DFT results

Crystal; Space group; System; Method; WF [eV]; lab value
cadmium telluride(110) surface; P42/mnm; 8.4 Å film; r2SCAN; 4.76; CdTe (F-43m): work function 5.7 eV (p-type, approximate value)
PtRuP(110) surface; F-43m; 7.8 Å film; HSE06; 4.83; -